Simulation summary

When atomic H adsorbed on Ru/Si-terminated CsCl-type RuSi(110) precovered with 14.4 Si per nm² (0.97 nm² cell) is calculated with r2SCAN+rVV10//rev-vdW-DF2 (remark: the same calculation in rev-vdW-DF2 missed its lab check on clean surfaces; the surface itself rearranges), the energy of formation from H₂(g) is -0.23 eV and the adsorption energy penalty vs. the clean surface (positive = weaker binding) is 0.05 eV.

When CH₂CHCH₂/NiSi₂(111) (Si-terminated, Si precoverage 2.6 nm⁻²) (1.15 nm² cell) is calculated with r2SCAN+rVV10//rev-vdW-DF2 (remark: the same calculation in rev-vdW-DF2 missed its lab check on clean surfaces), the formation energy referenced to gas-phase CH₄ and H₂ is 2.41 eV and the adsorption energy penalty vs. the clean surface (positive = weaker binding) is -0.01 eV.

We ran harmonic transition-state theory on RPBE//rev-vdW-DF2 on the reaction TaBr* → Ta* + Br* on Si-terminated TaSi2(10-12) precovered with 3.9 Cl per nm² (1.53 nm² cell) (remark: the layer rearranges into a higher form than its reference, and a lower one may exist; only an estimate, as no saddle converged) and found that its log10(k_f/s⁻¹) at 200 °C is -12.1, its log10(k_f/s⁻¹) at 300 °C is -7.9 and its log10(k_f/s⁻¹) at 400 °C is -4.9.

When SiH₂I₂ + SiH₂Cl₂ → SiHCl₂SiHI₂ + H₂ (silylation, gas phase) is calculated with transition-state theory with Eckart tunneling on ωB97M-V//ωB97X-D3(BJ) (remark: not checked against measurements), the log10 of the reaction efficiency k/k_coll at 100 °C in the high-pressure limit is -42.2, the log10 of the reaction efficiency k/k_coll at 200 °C in the high-pressure limit is -34.5, the log10 of the reaction efficiency k/k_coll at 300 °C in the high-pressure limit is -29.4 and the log10 of the reaction efficiency k/k_coll at 400 °C in the high-pressure limit is -25.8.

When an ordered monolayer of the sulfonic acid C6H6O3S (R-SO3H → RSO3* + ½ H2, R = phenyl) on bare (111)-oriented rhodium surface (4.6 molecules per nm², 2 per cell) is calculated with r2SCAN+rVV10 on rev-vdW-DF2 geometries (remark: this kind of calculation missed its lab check; such changes were mostly too negative), the work function shift ΔΦ on coating is -2.74 eV.

We ran RPBE//rev-vdW-DF2 on CHCHCHC* → C₂H₂* + CHC* on the Si/Ti-terminated C54-TiSi₂(131) surface, indexed with a < b < c (remark: not checked against measurements) and found that its ΔE_rxn (species adsorbed separately) is 0.50 eV.

We ran r2SCAN on HSE06 geometries on N on C's site next to Sn on C's site in C (Fd-3m) (charge 0, spin 1/2, about Cs symmetry, nucleus: N with 2 C at 1.41 Å and 1 Sn at 1.85 Å, part of the defect, 2.01 Å from the atom with the most spin) and found that its C_Q(¹⁴N) is 4.09 MHz and its spin-up minus spin-down electron count in the atom's Voronoi cell is 0.185 electrons.

We ran rev-vdW-DF2 on AlH3(N(CH3)3) adsorbed on Al-terminated γ-TiAl(110) precovered with 3.7 N(CH3)2 per nm² (1.37 nm² cell) (remark: the layer rearranges into a higher form than its reference, and a lower one may exist; an adsorbed state may be short-lived) and found that its net atoms-in-molecules (AIM) charge of the adsorbate is -1.29 e, its ΔWF on adsorption is -0.56 eV and its ω_max of the adsorbate (harmonic) is 3070 cm^-1.

We ran HISS on the Pt_Si–H complex near the Si(001)/SiO₂ interface (3.6 Å into the Si from interface 1) (remark: one site in one model; not checked against measurements) and found that its +1/0 trap level above the silicon valence band edge is 0.33 eV and its 0/-1 trap level above the silicon valence band edge is 0.72 eV.

When an O atom (neighbours Zn at 1.89 Å (which has 4 O), In at 2.08 Å (6 O), In at 2.10 Å (5 O); 2.71 Å from the defect) at an O vacancy with one H 2.1 Å away (charge 0; as H on metal; the missing O was bonded to 2 In and 1 Zn; the metals nearest to the vacant site are In at 2.1 Å, In at 2.1 Å, Zn at 2.4 Å, Zn at 3.6 Å and Zn at 3.6 Å) in InGaZnO₄ (amorphous, low density, 5.53 g/cm³) is calculated with HSE06 on r2SCAN geometries (remark: a learned potential made the glass; the structure isn't a minimum in HSE06; it may ionize in a larger cell; this form is never the stable one in HSE06), the s-orbital spin population in the atom's PAW sphere is 0.005 electrons and the n_p↑ − n_p↓ within the atomic PAW sphere is 0.036 electrons.

When a silicon–zirconium defect pair (SiY–ZrY) in cubic yttrium oxide (charge 0, on the Y site with 6 O at 2.25 to 2.33 Å, atom: Si with 3 O at 1.70 to 1.71 Å and 3 Y at 2.91 to 3.02 Å, part of the defect) is calculated with r2SCAN ΔSCF (remark: such values missed their lab check; the frozen core may make Si's shifts 10 to 20% too large), the Si 2p BE shift referenced to the silicon-on-yttrium defect with charge +1 is -1.71 eV, the Si 2p BE shift due to initial-state effects, relative to the Si-on-Y defect at q = +1 is -1.21 eV and the final-state relaxation contribution to the Si 2p BE shift (reference: Si on the Y sublattice at charge +1) is -0.50 eV.

We ran optB86b-vdW on r2SCAN geometries on Sn on Pd's site in Pd2Si (P-62m) (the lowest of the inequivalent sites, rich limits set by the pure elements or spontaneous vacancies, ignoring other compounds) (remark: not checked against measurements) and found that its solution energy of Sn under Pd-rich conditions, relative to bulk Sn is 1.49 eV and its solution energy of Sn under Si-rich conditions, relative to bulk Sn is 0.48 eV.

When the reaction Si-C + CH3OH → Si-OCH3 + H-C of one molecule with one Si-C bond in H-containing amorphous SiBCN (8 at.% H, simulated as Si₂₈B₂₄N₅₄C₈H₁₀) (at one 1.81 Å bond picked as typical, with the attacked Si bonded to 2 N and 2 C, and the leaving C to 2 B and 2 Si at angles of 81°, 104° and 132° to the bond) is calculated with r2SCAN+rVV10 (remark: the glass is a bond-switching model; this glass's gap and easiest reactions may be those of defects), the ΔZPE of the pre-reaction complex (vs. free molecule + bare glass) is 0.06 eV.

We ran B3LYP-D4/C-PCM on the second TS of Si-N bond scission by HF in aqueous solution (SiF₃-NHSiH₃ cluster model of silicon nitride) (2 further explicit waters, etchant at 1 mol/L, associative path; at this point: H transfer) and found that its internuclear distance of the scissile Si–N bond to the leaving group is 1.783 Å and its magnitude of the imaginary wavenumber is 784 cm^-1.

When the gas-phase reaction Ta(OH)₂F₃ + H₂O → Ta(OH)₃F₂ + HF is calculated with transition-state theory with Eckart tunneling on r2SCAN-D4//ωB97X-D3(BJ) (remark: the same calculation in ωB97M-V missed its lab check on rates), the log10 of the high-pressure-limit rate constant (cm³ molecule⁻¹ s⁻¹) at 100 °C is -15.8, the log10 of the high-pressure-limit rate constant (cm³ molecule⁻¹ s⁻¹) at 200 °C is -14.9, the log10 of the high-pressure-limit rate constant (cm³ molecule⁻¹ s⁻¹) at 300 °C is -14.4 and the log10 of the high-pressure-limit rate constant (cm³ molecule⁻¹ s⁻¹) at 400 °C is -14.1.

When the elementary step *CH₃CH(CH₂)NC(CH₃)NCH(CH₃)CH₃ → *CH₃CH(CH₂)NC(CH₂)NCH(CH₃)CH₃ + *H on the Ni/Si-terminated (010) facet of NiSi in the cell setting with b < a < c is calculated with rev-vdW-DF2, the r(C···H) of the scissile bond in the transition structure is 1.61 Å, the magnitude of the TS imaginary frequency with the slab atoms held fixed is 758 cm^-1, the net Bader charge of the adsorbate at the transition state is -1.90 e and the ZPE difference between transition state and initial state is -0.22 eV.

When an NbOI2-type monolayer of NbOBr2 (at +2% strain along the metal-oxygen chain axis with the other axis held, uniform polarization reversal at fixed lattice) is calculated with DFT (LDA) (remark: not checked against measurements), the switching barrier is 23.53 meV per 8-atom cell.

We ran PBEsol ΔSCF on r2SCAN+rVV10 geometries on a C atom (in C5H10O2; bonded to 3 H and C; one of 3 alike) of reacted tBuCOOH (turned into C6H13O2 (with CH3 from the slab, on Si)) on amorphous SiO₂ terminated with 2.1 OSiMe3 and 2.1 OH per nm² (coverage 0.69 per nm²) (remark: its lab check passed, but had no case like this; one small patch, and a learned potential made the glass; the surface is metastable, as it has a lower form; other products may be lower) and found that its BE(C 1s) relative to E_vac of the surface prior to adsorption (single-line experimental calibration) is 289.32 eV.

When the Pt(PF₃)₃···CH₃CH₂I precursor complex on the gas-phase oxidative-addition pathway to Pt(C₂H₅)I(PF₃)₃ (singlet) is calculated with r2SCAN-D4//ωB97X-D3(BJ) (remark: not checked against measurements), the ΔH(298 K) relative to separated reactants is -50.0 kJ mol⁻¹.

When a manganese-for-boron substitution (MnB) in cubic boron nitride (net spin 4 μB at charge 0 and 5 μB at charge -1) is calculated with DD-r2SCAN (remark: such values missed their lab check), the vertical optical emission energy, conduction band to defect, charge 0 before capture is 2.93 eV, the vertical defect-to-conduction-band transition energy, initial charge -1 is 4.10 eV, the vertical emission energy for radiative capture of a hole by the defect in charge state -1 is 2.58 eV and the vertical photoionisation energy for hole release from charge state 0 is 3.75 eV.

We ran LAK on r2SCAN geometries on a Ga atom (bonded to 4 O; 2.37 Å from the defect) at interstitial H (charge -1; as a hydroxyl; nearest metals Ga at 2.4 Å, Zn at 2.6 Å, In at 3.0 Å, Ga at 3.1 Å and Ga at 3.5 Å) in amorphous In-Ga-Zn-O (In:Ga:Zn = 1:2:1) (remark: such values missed their lab check; a learned potential made the glass; it may ionize in a larger cell; metals trap two of the electrons, and in HSE06 such forms are almost never as stable as charge +1) and found that its ⁷¹Ga quadrupole coupling C_Q (eQV_zz/h) is -13.4 MHz.

We ran DFT (r2SCAN) on interstitial O in V2AlC (P63/mmc) (under 1 bar of O2, if no compound forms) (remark: not checked against measurements; beyond the dilute limit, so only a formal value) and found that its base-10 logarithm of the solid solubility of oxygen at 100 °C in atoms per matrix atom is 39.4, its base-10 logarithm of the solid solubility of oxygen at 400 °C in atoms per matrix atom is 19.4 and its base-10 logarithm of the solid solubility of oxygen at 800 °C in atoms per matrix atom is 10.2.

When a regular Si-O bond near the interface of SiO2 on Si0.5Ge0.5(001) strained to Si (0.8 Å into the amorphous SiO2 from interface 1, total charge 0, reaction: among the atoms of Si-O + H2O, a step that breaks O-H and forms Si-O, Si-O and O-H) is calculated with r2SCAN+rVV10 (remark: one path at one site in one model; not checked against measurements), the reaction energy is 1.33 eV.

We ran ωB97X-D3(BJ) on the transition state for gas-phase oxidative addition of CH₃CH₂I to CoCl₂ to give Co(C₂H₅)Cl₂I (quartet path) and found that its magnitude of the imaginary wavenumber is 118 cm^-1, its Hirshfeld partial charge summed over the first reactant's atoms is -0.26 e and its spin density summed over the first reactant's atoms is 3.02.